Simulation summary

## AsCdNa (space group Pnma, orthorhombic), O replacing As (OAs), at the chemical potential limit most favorable to the defect
r²SCAN with HSE06 band edges results
formation energy (EF = Eg/2): 1.43 eV

## CuFNbO3 (001) surface (space group P-1, triclinic), O-terminated, with F beneath
r2SCAN meta-GGA results
outward relaxation of surface O atoms relative to the slab center: -0.01 Å

## In2O4Sr (101) surface (space group Pnma, orthorhombic), terminated by O (out of InO), with O, In (out of InO) and Sr beneath, from the bulk band edges
r2SCAN meta-GGA results
valence band maximum below the vacuum level: 6.88 eV

## AsRuTa (space group F-43m, cubic), Se replacing As (SeAs)
DD-RSH-CAM results
(+/0) charge transition level above the VBM: 1.12 eV
(+/0) charge transition level below the CBM: 0.00 eV